Calculated properties

Q: What does HSE06 give for inverse Heusler Mn2RuSn (F-43m) (-1.5% biaxial strain in the (111) plane)?
A: The DOS near E$_{F}$ (about ±0.2 eV) is 0.271 states/eV per atom, the spin polarization ratio near the Fermi energy is 52.21 %, the highest spin magnetic moment among all atomic sites is 4.192 μB, the total energy per atom referenced to zero strain is 7.015 meV/atom and the mean biaxial stress (tension positive) is -4.826 GPa.

Task: estimate the HSE12s result for Sc6TaVO2 (Fm-3m).
Answer: DOS near E$_{F}$ (about ±0.2 eV) 0.648 states/eV per atom, spin polarization ratio near the Fermi energy -33.49 % and highest spin magnetic moment among all atomic sites 3.137 μB

Q: What does PBEsol give for PtSr$_{2}$Zn (P4/mmm)?
A: The DOS near E$_{F}$ (about ±0.2 eV) is 0.585 states/eV per atom, the G$_{VRH}$ is 21.89 GPa, the isotropic Young's modulus in the Voigt–Reuss–Hill (VRH) scheme is 55.90 GPa, the direction-averaged Drude plasma frequency is 5.019 eV, the ħω_p,ab is 4.915 eV and the Drude ħω_p (c-axis component) is 5.221 eV.

Q: What does AM05 give for Zr3NbAg2 (P4/mmm)?
A: The DOS near E$_{F}$ (about ±0.2 eV) is 1.094 states/eV per atom.

Q: What does mBEEF give for ordered Hf$_{0.25}$Zr$_{0.25}$Ti$_{0.5}$N (Pmm2)?
A: The DOS near E$_{F}$ (about ±0.2 eV) is 0.274 states/eV per atom.

Task: estimate the HSE06 result for MoP (P-6m2) (+1.6% uniaxial strain along [1-100]).
Answer: DOS near E$_{F}$ (about ±0.2 eV) 0.300 states/eV per atom, ⟨v$_{F}$⟩ 7.649 10⁵ m/s, total energy per atom referenced to zero strain 3.742 meV/atom and σ (uniaxial, tension positive) 5.245 GPa

Q: What does HSE06 give for CoNbTi$_{4}$ (P4/mmm) (+2.25% shear strain between [001] and [100])?
A: The DOS near E$_{F}$ (about ±0.2 eV) is 0.756 states/eV per atom, the spin polarization ratio near the Fermi energy is -9.46 %, the highest spin magnetic moment among all atomic sites is 1.683 μB, the total energy per atom referenced to zero strain is 1.946 meV/atom and the tangential stress is 1.704 GPa.

Task: estimate the PBEsol result for Ag$_{2}$In$_{3}$ (P-3m1).
Answer: DOS near E$_{F}$ (about ±0.2 eV) 0.395 states/eV per atom

Task: estimate the HSE06 result for LuPd$_{2}$Si$_{2}$ (I4/mmm).
Answer: DOS near E$_{F}$ (about ±0.2 eV) 0.383 states/eV per atom

Q: What does SCAN give for Ag$_{4}$Al (Immm)?
A: The DOS near E$_{F}$ (about ±0.2 eV) is 0.235 states/eV per atom.

Q: What does PBEsol give for As$_{4}$PdSr$_{3}$ (Immm) (+2.4% biaxial strain in the (001) plane)?
A: The DOS near E$_{F}$ (about ±0.2 eV) is 0.282 states/eV per atom, the total energy per atom referenced to zero strain is 8.007 meV/atom and the mean biaxial stress (tension positive) is 2.004 GPa.

Q: What does HSE06 give for AgIrRu$_{2}$ (Pmmm)?
A: The DOS near E$_{F}$ (about ±0.2 eV) is 0.773 states/eV per atom and the ⟨v$_{F}$⟩ is 5.161 10⁵ m/s.